First-principles data

Within MACE-MPA-0 (machine-learned potential), Co2NiSn2S2 [C2/m] (-2.25% biaxial strain in the (001) plane, other dimensions held) is found to have a strain energy of 13.01 meV per atom and a half-trace of the in-plane stress tensor (compression negative) of -6.331 GPa. WCrO6 [Cmm2] (+5.4% shear strain between [010] and [001]) was studied in PET-OMAD-S (machine-learned potential), where its strain energy equals 6.182 meV per atom and its shear stress equals 2.346 GPa. orthorhombic niobium oxide (Nb2O5) [Pmmn] (biaxial ε∥ = -3%, (010) plane) was studied in PET-OMat-S (machine-learned potential), where its strain energy equals 17.94 meV per atom and its half-trace of the in-plane stress tensor (compression negative) equals -6.978 GPa. Within CHGNet 0.3.0 (machine-learned potential), trigonal AlBN2 [P3m1] (uniaxially strained by +2.4% along [0001]) is found to have a strain energy of 5.774 meV per atom and a uniaxial normal stress (compression negative) of 9.433 GPa. Within MACE-MPA-0 (machine-learned potential), aragonite-type PbCO3 (biaxial ε∥ = +2%, (001) plane) is found to have a strain energy of 1.938 meV per atom and a half-trace of the in-plane stress tensor (compression negative) of 0.994 GPa. Within MACE-MPA-0+D3(BJ) (machine-learned potential), In3GaSe4 [P3m1] (-2% biaxial strain in the (10-10) plane) is found to have a strain energy of 4.215 meV per atom and a half-trace of the in-plane stress tensor (compression negative) of -1.205 GPa. Mg2TiSiO6 [R3] (-2% uniaxial strain along [1-100]) was studied in rigid-ion Morse (force field), where its strain energy equals 3.330 meV per atom and its uniaxial normal stress (compression negative) equals -5.502 GPa. Within DFT-PBE, tetragonal barium strontium hafnium oxide (BaSrHf2O6) [P4/mmm] (uniaxially strained by +1% along [110]) is found to have a strain energy of 1.001 meV per atom and a uniaxial normal stress (compression negative) of 2.313 GPa. monoclinic In2Ga5As2Sb5 [Cm] (biaxial ε∥ = +1%, (100) plane) was studied in DFT-PBEsol, where its strain energy equals 1.662 meV per atom and its half-trace of the in-plane stress tensor (compression negative) equals 0.998 GPa. Within MACE-MPA-0 (machine-learned potential), Hf2SnGeO8 [Immm] (-1.6% biaxial strain in the (001) plane) is found to have a strain energy of 10.36 meV per atom and a half-trace of the in-plane stress tensor (compression negative) of -9.005 GPa. Within PET-OMat-S (machine-learned potential), zinc-blende CdSe [F-43m] (+0.75% [001]/[110] shear strain) is found to have a strain energy of 0.107 meV per atom and a shear stress of 0.157 GPa. Within PET-MAD-S 1.6 (machine-learned potential), Ag2InSn [P3m1] (+1.6% biaxial strain in the (0001) plane, other dimensions held) is found to have a strain energy of 4.042 meV per atom and a half-trace of the in-plane stress tensor (compression negative) of 1.779 GPa.